DFT results

1. gas-phase negative ion formation via e⁻ + IrH<sub>2</sub>Cl → IrH<sub>2</sub>⁻ + Cl: PBE0-D3(BJ)//ωB97X-D3(BJ) (remark: not checked against measurements; a ground state's spin is unsure) thermochemical threshold energy at 0 K 2.60 eV
2. clean W(110), surface W atom (bonded to 10 W, and to W of the adsorbate; level with the adsorbate-free surface's top heavy atom) beside reacted WCl5 (split into Cl3W (on W) and 2 × Cl (on W)), surface concentration Γ = 0.88 nm⁻²: PBEsol ΔSCF on r2SCAN+rVV10 geometries (remark: its lab check passed, but had no case like this; other products may be lower) core-level W 4f7/2 binding energy (from the Fermi level, calibrated to one measured line) 31.00 eV, core-level W 4f7/2 binding-energy shift (relative to the substrate's own line) -0.40 eV
3. perovskite-phase SrHfO<sub>3</sub> with 1 magnesium substituted for hafnium and 1 oxygen vacancy for every 8 formula units, stress-free P1 cell, most stable ordering found, pseudocubic frame with a ≤ b ≤ c: r2SCAN+rVV10 (remark: this method missed its lab check) soft-mode frequency along a 198 cm-1, soft-mode frequency along b 252 cm-1, soft-mode frequency along c 215 cm-1, soft-mode share of the ionic permittivity along a 0.12, soft-mode share of the ionic permittivity along b 0.15, soft-mode share of the ionic permittivity along c 0.13
4. non-polar orthorhombic (Pbcn) HfO2 with Ce on 6.25% of the cation sites, with the dopants filling adjacent cation planes in turn, normal to the polar phase's b axis, unstrained Hf<sub>30</sub>Ce<sub>2</sub>O<sub>64</sub> supercell: r2SCAN+rVV10 shortest edge of the pseudocubic cell 4.944 Å, middle edge of the pseudocubic cell 5.217 Å, longest edge of the pseudocubic cell 5.702 Å
5. dissociation of adsorbed NHNH into 2 adsorbed NH on Ir(111): harmonic transition-state theory on rev-vdW-DF2 (remark: this method missed its lab check on barriers) log10 of the forward rate constant in s⁻¹ (200 °C) 2.5, log10 of the forward rate constant in s⁻¹ (300 °C) 4.3, log10 of the forward rate constant in s⁻¹ (400 °C) 5.6, log10 of the backward rate constant in s⁻¹ (300 °C, per site at unit coverages) -8.9, log10 of the reaction probability per collision from the gas (300 °C) 0.0
6. single-silanol-terminated (101) surface of α-cristobalite SiO<sub>2</sub> with a hydroxyl density of 4.9 nm⁻², etch step (*O)2ZrF2 + HCl(g) → (*O)ZrClF2···*OH (HCl adding across the Zr-O back bond; once the site has reacted with 1 HF; Zr in place of the reacting Si atom; the site also has a dative bond to *OH), periodic slab with a lateral area of 1.63 nm²: r2SCAN+rVV10 (remark: charges from the smooth valence density) total Bader charge of the atoms that came from the gas (at the transition state) -0.05 e, total Bader charge of the atoms that came from the gas (with the products adsorbed) 0.00 e
7. HF-mediated In–P bond scission in the InP model cluster In(OH)<sub>2</sub>(H<sub>2</sub>O)-PH<sub>2</sub> in water, microsolvated by 3 extra waters, 1 mol/L etchant, metal binds the entering ligand first: ωB97M-V/SMD//B3LYP-D4 (remark: this method missed its lab check; no saddle was found, so a constrained structure stands in for it; includes the metal's uptake of water; the metal may hold too few waters) electronic energy of the second transition state relative to the separated reactants (In-F forms) -24.0 kJ/mol
8. a-SiCN:H (21 at.% H, Si<sub>46</sub>N<sub>32</sub>C<sub>26</sub>H<sub>28</sub>), reaction Si-C + H2O → Si-OH + H-C of one molecule with one Si-C bond, at the bond giving the lowest saddle point located: r2SCAN+rVV10 (remark: barely checked against measurements; the glass is a bond-switching model; this glass's gap and easiest reactions may be those of defects; probably about 0.2 eV too low, to judge by coupled cluster on molecules) activation barrier (from the molecule's lowest state beside the bond) 0.69 eV